Computed values

Within ωB97M-V/SMD//B3LYP-D4, the aqueous cleavage of the Si-C bond of Si(OH)F2-CH3 (a cluster model of a low-k organosilicate) by two HF (3 further explicit waters, etchant at 1 mol/L, its parts already together, associative path) (remark: this method missed its lab check; B3LYP-D4 and ωB97M-V disagree, so the saddle may be misplaced) is found to have a gas-phase electronic term ΔE‡_gas of the Gibbs energy of activation at 25 °C of 108.4 kJ/mol, a continuum solvation contribution to ΔG‡ at 25 °C of -39.9 kJ/mol, a ΔZPE term of the free-energy barrier ΔG‡ at 25 °C of 9.9 kJ/mol, a thermal enthalpy term ΔH‡_therm of the Gibbs energy of activation at 25 °C of -2.5 kJ/mol and an entropic barrier −TΔS‡ at 25 °C of 61.0 kJ/mol. the aqueous cleavage of the Zr-N bond of Zr(OH)3-NH2 (a cluster model of the oxidised surface of a nitride of Zr) by HCl (3 further explicit waters, etchant at 1 mol/L, its parts already together, a path on which the metal first binds the new group) was studied in ωB97M-V/SMD//B3LYP-D4 (remark: this method missed its lab check; the metal has fewer neighbors than in many solids, so may react far more easily than its film; the metal may hold too few waters; ωB97M-V's barriers on metals are below measured ones), where its gas-phase electronic term ΔE‡_gas of the Gibbs energy of activation at 25 °C equals -17.6 kJ/mol, its continuum solvation contribution to ΔG‡ at 25 °C equals 62.4 kJ/mol and its entropic barrier −TΔS‡ at 25 °C equals 6.1 kJ/mol.